With r2SCAN, we obtain for a neutral oxygen interstitial defect in Bi1 Sb5 Sr8 [I-4] (supercell of 28 atoms) (remark: doubtful: a reported test of magnetic order or of stability may not show what is said of it) a maximum host-atom displacement Δr_max of 1.329 Å. With r2SCAN, we obtain for a neutral native cesium interstitial in Cs2 S3 Te1 Y2 [P3m1] (supercell of 32 atoms) a maximum host-atom displacement Δr_max of 1.183 Å. Calculations on a neutral native nitrogen interstitial in Hf1 N4 Nb2 W1 [P-6m2] (supercell of 32 atoms) with r2SCAN yield a maximum host-atom displacement Δr_max of 0.626 Å. Calculations on a neutral oxygen interstitial defect in Ag3 Au1 S2 [C2/c] (supercell of 24 atoms) with r2SCAN yield a maximum host-atom displacement Δr_max of 0.702 Å. With r2SCAN, we obtain for the neutral germanium vacancy (next to 1 C) in C1 Ge2 Sn1 [P-6m2] (supercell of 32 atoms) a maximum host-atom displacement Δr_max of 0.284 Å. Calculations on a neutral hydrogen interstitial defect in F6 Sc1 W1 [Fm-3m] (supercell of 32 atoms) with r2SCAN yield a maximum host-atom displacement Δr_max of 0.163 Å. Calculations on a neutral carbon interstitial defect in Pt3 Y7 [P63mc] (supercell of 40 atoms) with r2SCAN yield a maximum host-atom displacement Δr_max of 0.190 Å. Calculations on a neutral Sn interstitial in GeSi3C3Sn [P1] (32-atom cell) with r2SCAN yield a maximum host-atom displacement Δr_max of 1.046 Å. Calculations on the neutral oxygen vacancy (site 1 of 3) in Bi1 Hf2 Na1 O6 [Imm2] (supercell of 30 atoms) with r2SCAN yield a maximum host-atom displacement Δr_max of 0.373 Å. Calculations on a neutral native boron interstitial in As1 B1 O5 Pb1 [P31] (supercell of 24 atoms) with r2SCAN yield a maximum host-atom displacement Δr_max of 1.615 Å. With r2SCAN, we obtain for a neutral O interstitial in Heusler ZrAu2In [Fm-3m] (32-atom cell) a maximum host-atom displacement Δr_max of 0.577 Å. Calculations on a neutral native aluminum interstitial in ReO3-type AlF3 (supercell of 64 atoms) with r2SCAN yield a maximum host-atom displacement Δr_max of 0.070 Å.